{"compound": "hexagonal SrCu3Al2", "space_group": "P6/mmm", "method": "GGA-PBEsol", "elastic constant C33 [GPa]": 157.3, "elastic constant C44 [GPa]": 56.12, "Hill-averaged Poisson ratio": 0.331, "longitudinal sound speed in the polycrystalline material [km/s]": 4.762, "polycrystalline shear wave velocity [km/s]": 2.391, "θD^el [K]": 312.2}
{"compound": "trigonal LaMg2Si2", "space_group": "P-3m1", "method": "GGA-PBEsol", "elastic constant C33 [GPa]": 79.36, "elastic constant C44 [GPa]": 31.77, "Hill-averaged Poisson ratio": 0.298, "longitudinal sound speed in the polycrystalline material [km/s]": 5.339, "polycrystalline shear wave velocity [km/s]": 2.866, "θD^el [K]": 330.3}
{"compound": "tetragonal CuAlBr4", "space_group": "I-4", "method": "r²SCAN", "elastic constant C33 [GPa]": 23.25, "elastic constant C44 [GPa]": 12.34, "Hill-averaged Poisson ratio": 0.217, "longitudinal sound speed in the polycrystalline material [km/s]": 2.310, "polycrystalline shear wave velocity [km/s]": 1.389, "θD^el [K]": 148.0}
{"compound": "rhombohedral La4In3", "space_group": "R-3", "method": "GGA-PBEsol", "elastic constant C33 [GPa]": 95.29, "elastic constant C44 [GPa]": 12.98, "Hill-averaged Poisson ratio": 0.338, "longitudinal sound speed in the polycrystalline material [km/s]": 3.195, "polycrystalline shear wave velocity [km/s]": 1.581, "θD^el [K]": 170.7}
{"compound": "tetragonal YScTe", "space_group": "P4/nmm", "method": "SG4", "elastic constant C33 [GPa]": 129.2, "elastic constant C44 [GPa]": 43.63, "Hill-averaged Poisson ratio": 0.286, "longitudinal sound speed in the polycrystalline material [km/s]": 4.576, "polycrystalline shear wave velocity [km/s]": 2.505, "θD^el [K]": 287.7}
{"compound": "trigonal K2TiN2", "space_group": "P-3m1", "method": "LDA", "elastic constant C33 [GPa]": 38.15, "elastic constant C44 [GPa]": 0.42, "Hill-averaged Poisson ratio": 0.321}
{"compound": "Ba2AuO2I", "space_group": "R-3m", "method": "LDA", "elastic constant C33 [GPa]": 72.14, "elastic constant C44 [GPa]": 14.57, "Hill-averaged Poisson ratio": 0.367, "longitudinal sound speed in the polycrystalline material [km/s]": 3.321, "polycrystalline shear wave velocity [km/s]": 1.523, "θD^el [K]": 170.2}
{"compound": "hexagonal Zr6AuBi2", "space_group": "P-62m", "method": "GGA-PBEsol", "elastic constant C33 [GPa]": 155.0, "elastic constant C44 [GPa]": 66.78, "Hill-averaged Poisson ratio": 0.298, "longitudinal sound speed in the polycrystalline material [km/s]": 4.462, "polycrystalline shear wave velocity [km/s]": 2.395, "θD^el [K]": 282.6}
{"compound": "Mo4Al", "space_group": "I4/m", "method": "GGA-PBEsol", "elastic constant C33 [GPa]": 390.7, "elastic constant C44 [GPa]": 125.1, "Hill-averaged Poisson ratio": 0.294, "longitudinal sound speed in the polycrystalline material [km/s]": 6.564, "polycrystalline shear wave velocity [km/s]": 3.546, "θD^el [K]": 476.3}
{"compound": "Ba2CoLiN", "space_group": "P4/mmm", "system": "on the lattice of Ba2CoAgN", "method": "BEEF-vdW", "elastic constant C33 [GPa]": 184.1, "elastic constant C44 [GPa]": 16.70, "maximum atom-resolved spin moment [μB]": 0.000, "Hill-averaged Poisson ratio": 0.270, "longitudinal sound speed in the polycrystalline material [km/s]": 4.019, "polycrystalline shear wave velocity [km/s]": 2.254}
{"compound": "tetragonal Ta3Al", "space_group": "P4/mmm", "method": "r²SCAN", "elastic constant C33 [GPa]": 304.5, "elastic constant C44 [GPa]": 88.47, "Hill-averaged Poisson ratio": 0.322, "longitudinal sound speed in the polycrystalline material [km/s]": 4.588, "polycrystalline shear wave velocity [km/s]": 2.349, "θD^el [K]": 302.5}
{"compound": "tetragonal Ti6RuRh", "space_group": "I4/mmm", "system": "using the Zr6RuRh cell parameters", "method": "HSE06", "elastic constant C33 [GPa]": 85.50, "elastic constant C44 [GPa]": 31.26, "Hill-averaged Poisson ratio": 0.172, "longitudinal sound speed in the polycrystalline material [km/s]": 4.476, "polycrystalline shear wave velocity [km/s]": 2.817, "θD^el [K]": 339.7}
{"compound": "rhombohedral As2STe2", "space_group": "R-3m", "method": "rev-vdW-DF2", "elastic constant C33 [GPa]": 38.04, "elastic constant C44 [GPa]": 17.74, "Hill-averaged Poisson ratio": 0.232}
{"compound": "TaMo2S5Te", "space_group": "P3m1", "method": "r2SCAN+D3(BJ)", "elastic constant C33 [GPa]": 52.31, "elastic constant C44 [GPa]": 16.40, "Hill-averaged Poisson ratio": 0.230}
{"compound": "hexagonal Ti6Ge2Pt", "space_group": "P-62m", "method": "r²SCAN", "elastic constant C33 [GPa]": 164.2, "elastic constant C44 [GPa]": 91.60, "Hill-averaged Poisson ratio": 0.299, "longitudinal sound speed in the polycrystalline material [km/s]": 5.768, "polycrystalline shear wave velocity [km/s]": 3.087, "θD^el [K]": 403.8}
{"compound": "hexagonal ZrSe2", "space_group": "P63mc", "method": "r2SCAN+D3(BJ)", "elastic constant C33 [GPa]": 35.99, "elastic constant C44 [GPa]": 7.04, "Hill-averaged Poisson ratio": 0.249}
{"compound": "tetragonal SrHg4Ge3", "space_group": "P4/mmm", "method": "r²SCAN", "elastic constant C33 [GPa]": 70.55, "elastic constant C44 [GPa]": 18.68, "Hill-averaged Poisson ratio": 0.418}
{"compound": "rhombohedral Pb4S3", "space_group": "R-3m", "method": "r²SCAN", "elastic constant C33 [GPa]": 68.08, "elastic constant C44 [GPa]": 17.74, "Hill-averaged Poisson ratio": 0.354, "longitudinal sound speed in the polycrystalline material [km/s]": 2.851, "polycrystalline shear wave velocity [km/s]": 1.354, "θD^el [K]": 150.4}
{"compound": "Na2Nb2Se3O", "space_group": "P3m1", "method": "GGA-PBEsol", "elastic constant C33 [GPa]": 143.2, "elastic constant C44 [GPa]": 5.35, "Hill-averaged Poisson ratio": 0.351}
{"compound": "BaZnBiH", "space_group": "P3m1", "method": "r²SCAN", "elastic constant C33 [GPa]": 56.61, "elastic constant C44 [GPa]": 30.15, "Hill-averaged Poisson ratio": 0.213, "longitudinal sound speed in the polycrystalline material [km/s]": 3.382, "polycrystalline shear wave velocity [km/s]": 2.042, "θD^el [K]": 230.6}
{"compound": "tetragonal BaAgIn6", "space_group": "P4/mmm", "method": "GGA-PBEsol", "elastic constant C33 [GPa]": 80.57, "elastic constant C44 [GPa]": 23.86, "Hill-averaged Poisson ratio": 0.306, "longitudinal sound speed in the polycrystalline material [km/s]": 3.208, "polycrystalline shear wave velocity [km/s]": 1.696, "θD^el [K]": 188.3}
{"compound": "Ba2SrGaO", "space_group": "P4/mmm", "method": "HSE06", "elastic constant C33 [GPa]": 69.28, "elastic constant C44 [GPa]": 25.70, "Hill-averaged Poisson ratio": 0.239, "longitudinal sound speed in the polycrystalline material [km/s]": 3.630, "polycrystalline shear wave velocity [km/s]": 2.126, "θD^el [K]": 224.3}
{"compound": "2H delafossite InAgO2", "method": "r²SCAN", "elastic constant C33 [GPa]": 320.6, "elastic constant C44 [GPa]": 9.77, "Hill-averaged Poisson ratio": 0.385}
{"compound": "rhombohedral MgSc2HfO6", "space_group": "R3", "method": "GGA-PBEsol", "elastic constant C33 [GPa]": 246.9, "elastic constant C44 [GPa]": 80.94, "Hill-averaged Poisson ratio": 0.297, "longitudinal sound speed in the polycrystalline material [km/s]": 7.060, "polycrystalline shear wave velocity [km/s]": 3.791, "θD^el [K]": 559.0}
{"compound": "tetragonal LaOs2Zn2C", "space_group": "P4/mmm", "method": "r²SCAN", "elastic constant C33 [GPa]": 245.2, "elastic constant C44 [GPa]": 83.53, "Hill-averaged Poisson ratio": 0.260, "longitudinal sound speed in the polycrystalline material [km/s]": 5.181, "polycrystalline shear wave velocity [km/s]": 2.951, "θD^el [K]": 388.2}
{"compound": "Hf3V2C3N2", "space_group": "I4/mmm", "method": "GGA-PBEsol", "elastic constant C33 [GPa]": 520.3, "elastic constant C44 [GPa]": 150.0, "Hill-averaged Poisson ratio": 0.222, "longitudinal sound speed in the polycrystalline material [km/s]": 6.866, "polycrystalline shear wave velocity [km/s]": 4.103, "θD^el [K]": 613.5}
{"compound": "tetragonal PbTa2O6", "space_group": "P4/mmm", "method": "r²SCAN", "elastic constant C33 [GPa]": 395.8, "elastic constant C44 [GPa]": 60.86, "Hill-averaged Poisson ratio": 0.310, "longitudinal sound speed in the polycrystalline material [km/s]": 6.277, "polycrystalline shear wave velocity [km/s]": 3.291, "θD^el [K]": 455.6}
{"compound": "ScTi3P2", "space_group": "I4mm", "method": "GGA-PBEsol", "elastic constant C33 [GPa]": 306.3, "elastic constant C44 [GPa]": 92.97, "Hill-averaged Poisson ratio": 0.254, "longitudinal sound speed in the polycrystalline material [km/s]": 7.389, "polycrystalline shear wave velocity [km/s]": 4.245, "θD^el [K]": 567.7}
{"compound": "tetragonal Ti2SiSbTe2", "space_group": "P-4m2", "system": "using the Ti2SiAsTe2 cell parameters", "method": "rVV10", "elastic constant C33 [GPa]": 59.63, "elastic constant C44 [GPa]": 19.14, "Hill-averaged Poisson ratio": 0.271}
{"compound": "Pt2AuAl", "space_group": "P4/mmm", "method": "r²SCAN", "elastic constant C33 [GPa]": 239.7, "elastic constant C44 [GPa]": 51.45, "Hill-averaged Poisson ratio": 0.379, "longitudinal sound speed in the polycrystalline material [km/s]": 4.021, "polycrystalline shear wave velocity [km/s]": 1.776, "θD^el [K]": 240.2}
{"compound": "ScPd6Ge2", "space_group": "P-62m", "method": "r²SCAN", "elastic constant C33 [GPa]": 155.1, "elastic constant C44 [GPa]": 52.42, "Hill-averaged Poisson ratio": 0.374, "longitudinal sound speed in the polycrystalline material [km/s]": 4.540, "polycrystalline shear wave velocity [km/s]": 2.036, "θD^el [K]": 274.6}
{"compound": "Nb4AlSn", "space_group": "I422", "method": "r²SCAN", "elastic constant C33 [GPa]": 246.1, "elastic constant C44 [GPa]": 74.92, "Hill-averaged Poisson ratio": 0.319, "longitudinal sound speed in the polycrystalline material [km/s]": 5.654, "polycrystalline shear wave velocity [km/s]": 2.914, "θD^el [K]": 366.9}